With r2SCAN, we obtain for the (101) facet of tetragonal Co2Pt3Cu (P4/mmm) (7.8 Å film) an average nearest-neighbor distance of 2.539 Å, a z_max − z_min of the slab's atomic positions of 6.776 Å and a closest atom–atom distance of 2.395 Å.

With PBEsol, we obtain for a neutral Sn vacancy in Zr5Zn2Sn (Fmmm) (32-atom cell, from the pure elements) a defect formation enthalpy ΔH_f of 4.0 eV.

Calculations on Hg at the Al position (HgAl) (next to 8 Al and 4 Ti) in tetragonal TiMoAl6 (P4/mmm) (1 in 24) with LDA yield a density of states within about 0.4 eV of the Fermi energy of 0.402 states/eV per atom.

Calculations on Zr at the Y position (ZrY) (site 2 of 2) in tetragonal Y3ScPt12 (P4/mmm) (1 in 6) with r2SCAN yield an a-axis length of 4.063 Å, a lattice parameter c of 16.22 Å, an average distance from the dopant site to its 12 nearest neighbors of 2.851 Å and a lattice volume change on a per-atom basis of -0.763 %.

With PBEsol, we obtain for trigonal Ag2Cr2TiSe6 (P-31m) a density of states within about 0.4 eV of the Fermi energy of 0.275 states/eV per atom, a spin polarization around the Fermi energy of 17.12 % and a max. atomic spin moment m_s of 2.846 μ_B.

With r2SCAN, we obtain for monoclinic Al3Ga3PAs2Sb3 (Cm) a ΔE_f of -0.3 eV/atom.

With r2SCAN+rVV10, we obtain for the (100) facet of monoclinic CoCuAl (P21/m) (7.7 Å film) (remark: doubtful: it includes the strain energy of another functional's geometry) a surface energy γ of 2.1 J/m2.

Calculations on HfTiSi (P4/nmm) with r2SCAN yield a volume per atom of 17 Å3/atom.

With r2SCAN, we obtain for the (001) facet of monoclinic Hf2TiC2 (C2/m) (17.6 Å film) an average nearest-neighbor distance of 2.129 Å, a z_max − z_min of the slab's atomic positions of 16.31 Å and a closest atom–atom distance of 1.932 Å.

With r2SCAN+rVV10, we obtain for orthorhombic Co6Zn2CdSi3 (Cmmm) a volume per atom of 11 Å3/atom.

Calculations on a neutral Se vacancy (site 1 of 3) in Cd5S2Se3 (Cm) (30-atom cell) with r2SCAN+rVV10 yield a computed max. energy gap near E_F of 1.230 eV and a computed gap between the highest occupied and lowest unoccupied levels of 1.230 eV.

With r2SCAN, we obtain for the (110) surface of In2TeS (Pmn21) (15.6 Å film) a surface energy γ of 0.3 J/m2.

With vdW-DF2, we obtain for Sr at the K position (SrK) in orthorhombic RbKZnGe (Amm2) (1 in 8) a computed max. energy gap near E_F of 0.212 eV and a computed gap between the highest occupied and lowest unoccupied levels of 0.000 eV.

Calculations on a neutral vacant W site (VW) (next to 2 Se, 4 Te and 2 W) in a sheet of ordered WSe0.5Te1.5 (36-atom cell) with LDA yield a density of states within about 0.4 eV of the Fermi energy of 0.303 states/eV per atom.

With HSE06, we obtain for C40 CrSi2 (P6222) a computed max. energy gap near E_F of 1.387 eV and a computed gap between the highest occupied and lowest unoccupied levels of 1.387 eV. When it is measured, the band gap is 0.35 eV (C40 hexagonal, indirect).

Calculations on rhombohedral KRuO3 (R-3m) with LDA (remark: doubtful: it includes the strain energy of another functional's geometry) yield a ΔE_f of -1.7 eV/atom.